Computed values

Formula & Case & Functional & Remark & Result \\
\hline
elementary step *HCHO → *CH$_{2}$ + *O on Rh(111) in the presence of 1.9 adsorbed MeCp per nm² & 1.57 nm² cell & optB88-vdW//rev-vdW-DF2 & not checked against measurements & energy change of the surface reaction, each species adsorbed on its own -0.16 eV \\
dissociation of adsorbed Zr(CH$_{3}$CH(CH$_{2}$)CH$_{3}$)Cl$_{3}$ into adsorbed ZrCl$_{3}$ and adsorbed CH$_{3}$CH(CH$_{2}$)CH$_{3}$ on Al-terminated D023-ZrAl$_{3}$(110) & - & rev-vdW-DF2 & this method puts whole depositions too far uphill & energy change of the surface reaction, each species adsorbed on its own 0.39 eV \\
OH-terminated α-quartz SiO$_{2}$(0001) (geminal silanols, 9.7 OH/nm²) & etch step (*O)2SiCl2 + HCl(g) + H2O(g) → (*O)SiCl3 + *OH + H2O(g) (HCl breaking the Si-O back bond, with H2O as the proton's relay), 1.44 nm² cell & HSE06-D3(BJ)//r2SCAN+rVV10 & not checked against measurements & net energy change from isolated reactants to isolated products 0.23 eV; energy change on forming the adsorbed products from the separated reactants 0.02 eV; desorption energy of the gas-phase product 0.21 eV \\
the reaction H2O2* → 2 OH* on Ir(111) precovered with 7.8 Cl per nm² & 1.03 nm² cell & rev-vdW-DF2 & not checked against measurements; the layer rearranges into a higher form than its reference, and a lower one may exist; the search may have missed a lower arrangement of the layer & energy change of the surface reaction, each species adsorbed on its own -1.87 eV \\
Ge(100)-(2×1):Br with one Br on each dimer atom & etch step (*Ge)2(*GeBr)GeBr + F(g) → (*Ge)2GeBrF + *GeBr• (F• breaking the Ge-Ge dimer bond), 1.28 nm² cell & RPBE//r2SCAN+rVV10 & not checked against measurements & ΔE$_{rxn}$ (separated reactants → product) -2.28 eV; minimum ΔE$_{rxn}$ over the sites sampled (separated reactants → product) -2.79 eV \\